Computed values

With MACE-MPA-0 (machine-learned potential), we obtain for In2 Pd3 Sn3 [R-3m, No. 166] a shear modulus (Hill average) of 17.69 GPa, a Young's modulus (Hill average) of 48.93 GPa, an elastic constant C11 of 77.07 GPa, an elastic constant C12 of 54.44 GPa, an elastic constant C13 of 67.05 GPa and an elastic constant C33 of 128.9 GPa. Calculations on Au1 Ru2 Y3 [P4/mmm, No. 123] with PET-OMat-S (machine-learned potential) yield a shear modulus (Hill average) of 37.06 GPa, a Young's modulus (Hill average) of 98.74 GPa, an elastic constant C11 of 175.0 GPa, an elastic constant C12 of 66.22 GPa, an elastic constant C13 of 63.59 GPa and an elastic constant C33 of 149.1 GPa. With MACE-MPA-0 (machine-learned potential), we obtain for VMoGe3As [Cm] a shear modulus (Hill average) of 86.57 GPa, a Young's modulus (Hill average) of 212.0 GPa, a Poisson's ratio (Hill average) of 0.224, a longitudinal speed of sound in a polycrystal of 5.536 km/s, a transverse speed of sound in a polycrystal of 3.300 km/s and an elastic Debye temperature of 438.0 K. With SevenNet-l3i5 (machine-learned potential), we obtain for Ag1 Pd2 Sn6 [C2/m, No. 12] a shear modulus (Hill average) of 7.50 GPa, a Young's modulus (Hill average) of 21.38 GPa, a Poisson's ratio (Hill average) of 0.425, a longitudinal speed of sound in a polycrystal of 2.672 km/s, a transverse speed of sound in a polycrystal of 0.962 km/s and an elastic Debye temperature of 113.5 K. With MACE-MPA-0 (machine-learned potential), we obtain for VCrPt6 [P-6m2] a shear modulus (Hill average) of 78.11 GPa, a Young's modulus (Hill average) of 210.8 GPa, an elastic constant C11 of 408.2 GPa, an elastic constant C12 of 190.9 GPa, an elastic constant C13 of 146.9 GPa and an elastic constant C33 of 335.1 GPa. With PET-OMat-S (machine-learned potential), we obtain for Al4 Co1 Ni2 Rh1 [Amm2, No. 38] a shear modulus (Hill average) of 71.36 GPa, a Young's modulus (Hill average) of 187.3 GPa, a Poisson's ratio (Hill average) of 0.312, a longitudinal speed of sound in a polycrystal of 6.341 km/s, a transverse speed of sound in a polycrystal of 3.313 km/s and an elastic Debye temperature of 477.2 K. With PET-OMat-S (machine-learned potential), we obtain for Y2Cu2Se [P-6m2] a shear modulus (Hill average) of 25.24 GPa, a Young's modulus (Hill average) of 67.86 GPa, an elastic constant C11 of 106.8 GPa, an elastic constant C12 of 60.54 GPa, an elastic constant C13 of 50.27 GPa and an elastic constant C33 of 118.7 GPa. Calculations on AgAlO2 [R-3m] (on the lattice of AgGaO2) with SevenNet-0 (machine-learned potential) yield a shear modulus (Hill average) of 49.17 GPa, a Young's modulus (Hill average) of 127.8 GPa, an elastic constant C11 of 182.3 GPa, an elastic constant C12 of 59.55 GPa, an elastic constant C13 of 46.51 GPa and an elastic constant C33 of 302.4 GPa. Calculations on La2Ni2SnSiAs2 [P4mm] with PET-OMat-S (machine-learned potential) yield a shear modulus (Hill average) of 35.24 GPa, a Young's modulus (Hill average) of 91.14 GPa, an elastic constant C11 of 131.6 GPa, an elastic constant C12 of 58.26 GPa, an elastic constant C13 of 40.87 GPa and an elastic constant C33 of 120.9 GPa. Calculations on ordered In0.25Al0.5Ga0.25P0.75Sb0.25 [Ima2, No. 46] with PET-OMat-S (machine-learned potential) yield a shear modulus (Hill average) of 35.70 GPa, a Young's modulus (Hill average) of 90.01 GPa, a highest zone-centre vibration of the computed cell of 412.1 cm⁻¹, an energy relative to the Pm order of -4.142 meV/atom, a Poisson's ratio (Hill average) of 0.261 and a Vickers hardness (empirical estimate) of 5.390 GPa. With PET-OMAD-S (machine-learned potential), we obtain for S6 Se2 Sn3 Ti1 [R-3m, No. 166] a shear modulus (Hill average) of 24.56 GPa, a Young's modulus (Hill average) of 60.71 GPa, an elastic constant C11 of 69.23 GPa, an elastic constant C12 of 19.82 GPa, an elastic constant C13 of 20.89 GPa and an elastic constant C33 of 85.00 GPa. Calculations on ordered PbS0.25Te0.75 [R3m, No. 160] with PBEsol yield a shear modulus (Hill average) of 19.98 GPa, a Young's modulus (Hill average) of 50.88 GPa, an elastic constant C11 of 66.56 GPa, an elastic constant C12 of 20.93 GPa, an elastic constant C13 of 29.37 GPa and an elastic constant C33 of 46.37 GPa. Calculations on Ca3 Ge1 Se4 [P4/mmm, No. 123] (lattice fixed to that of Ca3SnSe4) with r2SCAN yield a shear modulus (Hill average) of 32.19 GPa, a Young's modulus (Hill average) of 77.59 GPa, an elastic constant C11 of 87.76 GPa, an elastic constant C12 of 28.64 GPa and an elastic constant C13 of 16.19 GPa. Calculations on Ag1 Bi1 Cs1 Rb1 [Amm2, No. 38] with PET-MAD-S 1.6 (machine-learned potential) yield a shear modulus (Hill average) of 6.03 GPa, a Young's modulus (Hill average) of 15.97 GPa, an energy relative to the P21/m structure of 6.72 meV/atom, a Poisson's ratio (Hill average) of 0.323, a longitudinal speed of sound in a polycrystal of 2.086 km/s and a transverse speed of sound in a polycrystal of 1.066 km/s. With SevenNet-l3i5 (machine-learned potential), we obtain for Au5 In1 [P-62m, No. 189] a shear modulus (Hill average) of 7.91 GPa, a Young's modulus (Hill average) of 23.20 GPa, an elastic constant C11 of 158.8 GPa, an elastic constant C12 of 132.6 GPa, an elastic constant C13 of 105.2 GPa and an elastic constant C33 of 105.1 GPa. With PET-MAD-S 1.6 (machine-learned potential), we obtain for Nb4Ru5Ag [C2/m] a shear modulus (Hill average) of 75.87 GPa, a Young's modulus (Hill average) of 201.4 GPa, a Poisson's ratio (Hill average) of 0.327, a longitudinal speed of sound in a polycrystal of 5.338 km/s, a transverse speed of sound in a polycrystal of 2.707 km/s and an elastic Debye temperature of 360.0 K.